DFT results

DFT (PBEsol) run on ZrCuAl5 [P4/mmm, tetragonal] finished: electrical resistivity at 300 K = 30.2 μΩ·cm
MACE-MPA-0 (machine-learned potential) run on GaAlB2P4 [Pm, monoclinic], (100) plane strained biaxially by -2.4%, remaining dimensions unchanged (remark: without LO-TO splitting) finished: highest phonon wavenumber at q = 0 (without LO–TO splitting) = 566 cm^-1
DFT (PBEsol) run on Si2Sn [P4/nmm] finished: out-of-plane (c-axis) ρλ product = 538.7 10⁻¹⁶ Ω m²
PBEsol+SOC run on Cs2MoOCl5 [I4mm] finished: total magnetic moment per atom = 0.11 μB per atom
DFT-LDA run on MnNi2SnN [P4/mmm] finished: N(E) within ~0.4 eV of EF = 0.616 states/eV per atom, DOS spin polarization near EF = 31.72 %, maximum spin magnetic moment on a single atom = 2.226 Bohr magnetons
DFT (r2SCAN) run on Nb2CSb [P63/mmc], on the lattice of Hf2CSb finished: N(E) within ~0.2 eV of EF = 0.701 states/eV per atom
DFT (r2SCAN) run on MgHf3O4 [Pm-3m], on the lattice of MgHf3N4 finished: softest optical mode frequency at q = 0 (negative if unstable) = -434.9 cm^-1
DFT-LDA run on B2 VRu [Pm-3m], -1% biaxial strain in the (111) plane finished: N(E) within ~0.2 eV of EF = 1.620 states/eV per atom, mean Fermi speed = 3.017 10⁵ m/s
WC run on CaCu4In [F-43m, cubic], uniaxial strain ε = -0.75% along [001] finished: calculated energy gap = 0.00 eV
PET-OMat-S (machine-learned potential) run on CsK3AuCl3 [Pm-3m, cubic], under biaxial strain of +3% in the (111) plane finished: volume = 39.1 Å³/atom
hybrid DFT (HSE06) run on K3In2I5 [C2/m, monoclinic] finished: avg. NN distance at the K site (6 neighbors) = 3.562 Å
DFT (PBEsol) run on CaMnCr4Se8 [F-43m, cubic], uniaxial strain ε = -0.5% along [111] finished: maximum spin magnetic moment on a single atom = 4.195 Bohr magnetons, strain energy = 0.092 meV per atom, tension-positive uniaxial stress = -0.265 GPa
r²SCAN+D3(BJ) run on TeSe2 [C2, monoclinic], at a pressure of 8 GPa finished: volume = 23.3 Å³/atom
DFT-LDA run on NiPdZn10 [C2/m, monoclinic] finished: calculated energy gap = 0.00 eV
HSE06+D3(BJ) run on Bi3S3O2 [I4/mmm, tetragonal], uniaxial strain ε = +1.5% along [100] finished: calculated energy gap = 0.57 eV
MS1 run on GaInNAs [Pmn2_1, orthorhombic], under biaxial strain of -1% in the (001) plane finished: N(E) within ~0.2 eV of EF = 0.022 states/eV per atom, strain energy = 1.552 meV per atom, average in-plane stress (tensile positive) = -1.283 GPa